First-principles data

Crystal & System & Functional & Remark & Result \\
\hline
Si(100)-(2×1), with one F on each dimer atom & Si atom (in SiH4, which has no bond to the surface; bonded to 4 H) of reacted Si2H6 (split into H4Si (with no bond to the surface) and FH2Si (with F from the slab, on Si)), coverage 0.85 per nm² & r2SCAN on r2SCAN+rVV10 geometries & other products may be lower & Bader charge of Si (ground state) 2.58 e; Bader charge of Si (with the core hole, counting its charge) 1.73 e; adsorbate's gain of Bader electrons with the core hole (which overstates the charge transfer) 0.30 \\
hexagonal BN & Mg substitutional on B neighboring a Si substitutional on B, at the measured lattice, charge 0, atom: Si with 4 N at 1.61 to 2.00 Å, part of the defect & r2SCAN & - & Bader charge of Si (ground state) 3.04 e \\
clean GaAs(110) surface & Si atom (in Cl3Si; bonded to 3 Cl, and to Ga of the surface) of the adsorbed product of the step Si2Cl6 → SiCl3* + SiCl3* (SiCl3 = trichlorosilyl), areal coverage of 0.74 per square nanometer & r2SCAN on r2SCAN+rVV10 geometries & the product may have lower forms & Bader charge of Si (ground state) 1.93 e; Bader charge of Si (with the core hole, counting its charge) 1.42 e; adsorbate's gain of Bader electrons with the core hole (which overstates the charge transfer) 0.49 \\
clean monoclinic HfO$_{2}$(001) slab & Si atom (in Cl4Si2; bonded to 2 Cl and Si, and to O of the surface; one of 2 alike) of reacted Si2Cl6 (split into Cl4Si2 (on O) and 2 × Cl (on Hf)), areal coverage of 0.95 per square nanometer & r2SCAN on r2SCAN+rVV10 geometries & the surface is metastable, as it has a lower form; other products may be lower & Bader charge of Si (ground state) 2.40 e; Bader charge of Si (with the core hole, counting its charge) 1.70 e; adsorbate's gain of Bader electrons with the core hole (which overstates the charge transfer) 0.30; range of the initial-state Si 2p3/2 shifts over the like atoms (highest less lowest) 0.27 eV \\
clean AlN(10$\bar{1}$0) surface & Si atom (in C5H16NSi2; bonded to N and 3 C) of reacted SiMe3(NHSiMe3) (split into C5H16NSi2 (on Al and N) and CH3 (on Al)), areal coverage of 0.59 per square nanometer & r2SCAN on r2SCAN+rVV10 geometries & other products may be lower & Bader charge of Si (ground state) 2.84 e; Bader charge of Si (with the core hole, counting its charge) 2.03 e; adsorbate's gain of Bader electrons with the core hole (which overstates the charge transfer) 0.13 \\
4H-SiC & N substitutional on C neighboring a S substitutional on C, 4H stacking, defect charge +1, C site with 4×Si at 1.88 to 1.90 Å plus C site with 4×Si at 1.89 Å & r2SCAN & - & Bader charge of Si (one atom 1.6 Å from the defect's centre) 1.87 e; Bader charge of Si (mean over 2 atoms 2.4 Å from the defect's centre) 2.79 e; Bader charge of Si (mean over 2 atoms 2.6 Å from the defect's centre) 2.73 e; Bader charge of C (mean over 2 atoms 2.6 Å from the defect's centre) -2.75 e; Bader charge of C (one atom 2.8 Å from the defect's centre) -2.75 e; Bader charge of Si (one atom 3.2 Å from the defect's centre) 2.53 e \\
GaN(10$\bar{1}$0) surface with every topmost Ga capped by one OH and every topmost N by one H & Si atom (in C3H9Si; bonded to 3 C, and to O of the surface) of reacted SiMe3Cl (split into C3H10OSi (with OH from the slab, with no bond to the surface) and Cl (on Ga)), areal coverage of 1.01 per square nanometer & r2SCAN on r2SCAN+rVV10 geometries & other products may be lower & Bader charge of Si (ground state) 2.90 e; Bader charge of Si (with the core hole, counting its charge) 2.23 e; adsorbate's gain of Bader electrons with the core hole (which overstates the charge transfer) 0.24 \\
hafnon (HfSiO$_{4}$) & P substitutional on Si, charge -1, atom: Si with 4 O at 1.67 to 1.71 Å and 1 P at 2.31 Å, 2.3 Å from the defect & r2SCAN & - & Bader charge of Si (ground state) 3.14 e; change in the Bader charge of Si (from the perfect crystal) -0.05 e \\
β-Si$_{3}$N$_{4}$ (0001) surface without adsorbates & Si atom (in Cl4Si2; bonded to Cl and Si, and to 3 N of the surface) of reacted Si2Cl6 (split into Cl4Si2 (on N and Si) and 2 × Cl (on Si)), areal coverage of 0.67 per square nanometer & r2SCAN on r2SCAN+rVV10 geometries & the surface is metastable, as it has a lower form; other products may be lower & Bader charge of Si (ground state) 2.17 e; Bader charge of Si (with the core hole, counting its charge) 1.40 e; adsorbate's gain of Bader electrons with the core hole (which overstates the charge transfer) 0.89 \\
adsorbate-free (111) surface of CoSi$_{2}$ with Si/Co/Si as its top three atomic layers & surface Si atom (bonded to 3 Co and Si, and to Co of the adsorbate; 0.1 Å above the adsorbate-free surface's top heavy atom) beside intact adsorbed Co2(CO)8, areal coverage of 0.91 per square nanometer & r2SCAN on r2SCAN+rVV10 geometries & at best metastable, as a reacted form is lower & Bader charge of Si (ground state) 0.65 e; Bader charge of Si (with the core hole, counting its charge) -0.25 e \\
clean, distorted cubic TaN(100) surface & Si atom (bonded to 2 H and 2 I, and to N of the surface) of intact adsorbed SiH2I2, areal coverage of 0.65 per square nanometer & r2SCAN on r2SCAN+rVV10 geometries & the thin slab distorts; the surface is metastable, as it has a lower form; at best metastable, as a reacted form is lower & Bader charge of Si (ground state) 2.51 e; Bader charge of Si (with the core hole, counting its charge) 1.62 e; adsorbate's gain of Bader electrons with the core hole (which overstates the charge transfer) 0.93 \\
amorphous SiO$_{2}$ capacitor with TaN(001) electrodes and 4.0 excess O atoms per nm² & Si atom (bonded to 3 O at 1.63 to 1.65 Å and 1 Si at 2.41 Å; 1.5 Å from the defect's centre; 3.0 Å into the amorphous SiO2 from the electrode's outer plane) at an O vacancy (3.9 Å into the amorphous SiO2 from the electrode's outer plane) in a stack & r2SCAN & one small model of the interface & Bader charge of Si (ground state) 2.62 e; gain of electrons on the atom with a core hole (in the bands within about 1 eV of the Fermi level) 0.00 \\
adsorbate-free Ir(111) & Si atom (bonded to O and 3 C) of intact adsorbed SiMe3(OH), areal coverage of 0.98 per square nanometer & r2SCAN on r2SCAN+rVV10 geometries & - & Bader charge of Si (ground state) 2.88 e; Bader charge of Si (with the core hole, counting its charge) 2.18 e; adsorbate's gain of Bader electrons with the core hole (which overstates the charge transfer) 0.32 \\
silicon interstitial in amorphous ZrB$_{2}$ & geometry-optimized from the largest cavities, site average & r2SCAN & a learned potential made the glass & Bader charge of Si (at the easiest hop's saddle) 0.27 e; Bader volume of Si (at the easiest hop's saddle) 14.3 Å³; magnetic moment of Si (at the easiest hop's saddle) 0 μB; distance from Si to its nearest atom (at the easiest hop's saddle) 1.95 Å \\
a-Ta$_{2}$O$_{5}$ with OH coverage of 4.7 nm⁻² & Si atom (in ClH2Si; bonded to 2 H and Cl, and to O of the surface) of reacted SiH2Cl2 (split into ClH2Si (on O) and Cl (on Ta)), areal coverage of 0.79 per square nanometer & r2SCAN on r2SCAN+rVV10 geometries & one small patch, and a learned potential made the glass; the surface is metastable, as it has a lower form; other products may be lower & Bader charge of Si (ground state) 2.85 e; Bader charge of Si (with the core hole, counting its charge) 2.37 e; adsorbate's gain of Bader electrons with the core hole (which overstates the charge transfer) 0.29 \\
adsorbate-free Pd(111) & Si atom (in SiH; bonded to H, and to 3 Pd of the surface) of reacted SiH4 (split into SiH (on Pd) and 3 × H (on Pd)), areal coverage of 0.95 per square nanometer & r2SCAN on r2SCAN+rVV10 geometries & other products may be lower & Bader charge of Si (ground state) 1.82 e; Bader charge of Si (with the core hole, counting its charge) 0.62 e; adsorbate's gain of Bader electrons with the core hole (which overstates the charge transfer) 1.87 \\